Calculated properties

formula & space group & system & functional & remark & result \\
\hline
4H-SiC & - & Pt interstitial defect (Pt$_{i}$), total magnetic moment 0 μB for q = 0 and 1 μB for q = -1 & r²SCAN & such barriers missed their lab check, and real ones can be far lower & E$_b$,n (classical, CC diagram, q = 0 before capture) 0.06 eV \\
α-quartz SiO$_2$ & - & Ge at the Si position (GeSi), total magnetic moment 0 μB for q = 0 and 1 μB for q = -1 & r²SCAN & the same atoms are lower as another defect; one vibration describes it poorly; such barriers missed their lab check, and real ones can be far lower & classical hole capture barrier at charge -1 from the configuration coordinate diagram 2.47 eV \\
Ga1 In1 O4 Zn1 & P2/m & Zn vacancy (VZn), cation-ordered structure, total magnetic moment 1 μB for q = -1 and 0 μB for q = -2 & r²SCAN & one charge is never the lowest (negative U); such barriers missed their lab check, and real ones can be far lower & E$_b$,n (classical, CC diagram, q = -1 before capture) 0.41 eV \\
monoclinic HfO$_2$ & P2$_1$/c & Sn–vacancy complex (SnHf–VO), at the O site with 3 Hf neighbors (average distance 2.08 Å), spin moment 0 μB in the +2 charge state and 1 μB in the +1 charge state, with the +1 charge state in a metastable structure & HSE & one charge is never the lowest (negative U); the host also self-traps holes; such barriers missed their lab check, and real ones can be far lower & classical hole capture barrier at charge +1 from the configuration coordinate diagram 0.71 eV; Marcus barrier for hole capture in charge state +1 0.55 eV \\
β-Si$_3$N$_4$ & P6$_3$/m & interstitial N (N$_{i}$), total magnetic moment 0 μB for q = +1 and 1 μB for q = 0 & DD-r²SCAN & such barriers missed their lab check, and real ones can be far lower & classical hole capture barrier at charge 0 from the configuration coordinate diagram 0.08 eV; Marcus barrier for hole capture in charge state 0 0.05 eV \\
Ge-I & - & vacancy–F complex (V$_{Ge}$–F$_{i}$), total magnetic moment 1 μB for q = 0 and 2 μB for q = -1 & HISS & the spin is unsure; such barriers missed their lab check, and real ones can be far lower & E$_b$,n (classical, CC diagram, q = 0 before capture) 0.49 eV; E$_b$ (Marcus), electron capture, q = 0 0.46 eV; Marcus barrier for hole capture in charge state -1 0.19 eV \\
wurtzite GaN & - & Sn–vacancy complex (SnGa–VGa), total magnetic moment 1 μB for q = -1 and 0 μB for q = -2 & DD-r²SCAN & from an extrapolated curve; such barriers missed their lab check, and real ones can be far lower & classical hole capture barrier at charge -2 from the configuration coordinate diagram 1.38 eV \\
bixbyite In$_2$O$_3$ & Ia-3 & Cu at the In position (CuIn), at the In site with 6 O neighbors (average distance 2.18 Å), spin moment 3 μB in the +1 charge state and 2 μB in the 0 charge state & DD-r²SCAN & the spin is unsure; from an extrapolated curve; such barriers missed their lab check, and real ones can be far lower & E$_b$,n (classical, CC diagram, q = +1 before capture) 0.53 eV; E$_b$ (Marcus), electron capture, q = +1 0.64 eV \\
alpha-Al2O3 & R-3c & interstitial H, net spin 0 μB at charge +1 and 1 μB at charge 0 & HSE & one charge is never the lowest (negative U); one vibration describes it poorly; from an extrapolated curve; such barriers missed their lab check, and real ones can be far lower & E$_b$,n (classical, CC diagram, q = +1 before capture) 0.53 eV; E$_b$ (Marcus), electron capture, q = +1 0.29 eV \\
wurtzite AlN & P6$_3$mc & C interstitial defect (C$_{i}$), overall spin moment 2 μB when the defect charge is 0, 1 μB when it is -1, metastable arrangement when it is 0 & HISS & the spin is unsure; such barriers missed their lab check, and real ones can be far lower & E$_b$,n (classical, CC diagram, q = 0 before capture) 0.37 eV; E$_b$ (Marcus), electron capture, q = 0 0.35 eV; Marcus barrier for hole capture in charge state -1 1.70 eV \\
monoclinic Ga$_2$O$_3$ & - & Cr at the Ga position (CrGa), at the Ga site with 4 O neighbors (average distance 1.84 Å), spin moment 0 μB in the +3 charge state and 1 μB in the +2 charge state & DD-r²SCAN & the host also self-traps holes; such barriers missed their lab check, and real ones can be far lower & classical hole capture barrier at charge +2 from the configuration coordinate diagram 0.06 eV; Marcus barrier for hole capture in charge state +2 0.06 eV \\
diamond cubic Si & Fd-3m & Sb on Si's site next to interstitial N, net spin 1 μB at charge +1 and 0 μB at charge 0 & DD-r²SCAN & such barriers missed their lab check, and real ones can be far lower & classical hole capture barrier at charge 0 from the configuration coordinate diagram 0.00 eV; Marcus barrier for hole capture in charge state 0 0.00 eV \\
zinc-blende Si$_{0.5}$Ge$_{0.5}$ & F-43m & vacancy–F complex (V$_{Si}$–F$_{i}$), ordered-alloy cell, N↑ − N↓ equivalent to 2 μB with defect charge -1 and 1 μB with defect charge -2 & r²SCAN & the same atoms are lower as another defect; the spin is unsure; one charge would lose its carrier to a band; such barriers missed their lab check, and real ones can be far lower & E$_b$,n (classical, CC diagram, q = -1 before capture) 0.06 eV; E$_b$ (Marcus), electron capture, q = -1 0.06 eV; Marcus barrier for hole capture in charge state -2 0.88 eV \\
sinoite (Si$_2$N$_2$O) & - & Zn at the Si position (ZnSi), overall spin moment 2 μB when the defect charge is 0, 1 μB when it is -1, metastable arrangement when it is -1 & r²SCAN & from an extrapolated curve; such barriers missed their lab check, and real ones can be far lower & classical hole capture barrier at charge -1 from the configuration coordinate diagram 0.02 eV; Marcus barrier for hole capture in charge state -1 0.01 eV \\
ordered Hf$_{0.5}$Zr$_{0.5}$O$_2$ & Pc & Zr vacancy (VZr), total magnetic moment 1 μB for q = -1 and 0 μB for q = -2 & r²SCAN & the host also self-traps holes; from an extrapolated curve; such barriers missed their lab check, and real ones can be far lower & classical hole capture barrier at charge -2 from the configuration coordinate diagram 0.00 eV; Marcus barrier for hole capture in charge state -2 0.01 eV \\
ZB GaAs & - & Mn at the Ga position (MnGa), total magnetic moment 4 μB for q = 0 and 5 μB for q = -1 & r²SCAN & depends on the cell's size; from an extrapolated curve; such barriers missed their lab check, and real ones can be far lower & classical hole capture barrier at charge -1 from the configuration coordinate diagram 0.08 eV \\
zinc-blende InP & F-43m & Ga on P's site, net spin 3 μB at charge +1 and 2 μB at charge 0 & r²SCAN & the same atoms are lower as another defect; the spin is unsure; from an extrapolated curve; such barriers missed their lab check, and real ones can be far lower & E$_b$,n (classical, CC diagram, q = +1 before capture) 0.25 eV \\